Simulation summary

* ThSi2-type YSi2 (I41/amd), +3% uniaxial strain along [100], other dimensions held: PET-OMat-S (machine-learned potential) (remark: without LO-TO splitting) highest-frequency Γ mode without LO–TO splitting 372 1/cm
* Pb2TiNbO6 (P4/mmm), +1% biaxial strain in the (001) plane: DFT (r2SCAN) strain along the (001) plane normal -0.704 %
* YLuV2Se8 (I-4), +0.75% biaxial strain in the (001) plane: DFT (PBEsol) wavenumber of the lowest-lying optical phonon at the Brillouin zone centre (negative if imaginary) 27.37 1/cm
* ZrNbAs$_{2}$ (P$\bar{6}$m2, #187): MS-PBEl volume per atom 19.1 Å3/atom
* SrCaCdAsSb (Cmc2$_{1}$, #36): hybrid DFT (HSE06) lattice parameter a 4.521 angstrom, unit cell dimension b 17.20 angstrom, c 7.631 angstrom, mass per unit volume 4.888 g cm⁻³, mean distance to the closest neighbouring atom 2.886 angstrom, average distance from Sb to its 8 nearest neighbors 3.208 angstrom
* AlB4N5 (R3m): DD-PBE0 calculated band-gap energy 4.63 eV
* In$_{3}$GaB$_{2}$P$_{6}$ (P3m1, #156), fixed In$_{3}$GaB$_{2}$As$_{6}$ cell: DFT (r2SCAN) (remark: without LO-TO splitting) highest-frequency Γ mode without LO–TO splitting 682 1/cm
* AgCuZn2 (I-4m2): DFT (PBEsol) wavenumber of the lowest-lying optical phonon at the Brillouin zone centre (negative if imaginary) 84.68 1/cm